Computed values

compound	space group	system	method	adsorption energy of COOH calculated with the r²SCAN functional [eV]	adsorption energy of HCOO calculated with the r²SCAN functional [eV]	r2SCAN adsorption energy difference (COOH minus HCOO) [eV]
tetragonal Ba₂Ag₅Ga₃	P4̄m2, No. 115	(112) facet	r2SCAN	-1.58	-2.57	0.99
Co4GaGe3	R3	(11-20) surface, slab: large	r2SCAN	-0.93	-1.35	0.42
trigonal Sr₂Ag₇Se₆	P3̄1m, No. 162	(21̄1̄1) facet, slab: large	r2SCAN	-0.94	-1.29	0.35
orthorhombic Cu₂FeS₃	Imm2, No. 44	(010) facet, slab: large	r2SCAN	-0.78	-1.12	0.34
trigonal RbAg₂Se₂	P3̄m1, No. 164	(011̄1) facet	r2SCAN	-1.09	-0.09	-1.000
Ag3Ga2Te5	C2	(001) surface, slab: large	r2SCAN	0.04	0.01	0.03